crystal  space group  functional  result
Li2MgSn6B16N16Se14  P3  r2SCAN+rVV10  theoretical bandgap energy 1.1 eV
Pt4Cs2Ge3Si  Pnma, No. 62  r2SCAN  total magnetic moment per atom 0.0 Bohr magnetons per atom
TlBaBiTeO6  F-43m  r2SCAN  density 8.33 g/cc; ΔE vs. competing phases 32 meV/atom; cohesion energy 4.16 eV atom⁻¹
CaCu4Au3O12  Im-3  r2SCAN  modulus of rigidity 76 GPa; Young's modulus 202 GPa
Ga2Co3Y  Cmmm, No. 65  r2SCAN  largest atomic magnetic moment 1.53 μ_B; magnetic polarization J 0.00 T; modulus of the electron spin polarization P(EF) 0.00 %; energy by which FM order is favored over the best competing order -16 meV per magnetic atom
Ta2LaO5N  Pnma, No. 62  HSE06  heat of formation -2.9 eV atom⁻¹
Au2LuCsSb2  P63/mmc, No. 194  PBEsol  modulus of rigidity 17 GPa; Young's modulus 46 GPa
IrRuCsAs2  I-4m2, No. 119  r2SCAN  mean atomic volume 24 A^3/atom
Na3SiTe3  P21/c  r2SCAN+rVV10  donor level depth EC − ED (hydrogenic model) 96.83 meV; effective donor Bohr radius aD 7.0 Å; static permittivity εs in the screened Coulomb potential of a point charge 11.3
Ti5SiSb3  Cmcm, No. 63  r2SCAN  total magnetic moment per atom 0.0 Bohr magnetons per atom
InMo4Ti2  Pnma, No. 62  r2SCAN  heat of formation 0.0 eV atom⁻¹
CdBrCl  Pnma, No. 62  r2SCAN+rVV10  density 4.78 g/cc; ΔE vs. competing phases 12 meV/atom; cohesion energy 2.58 eV atom⁻¹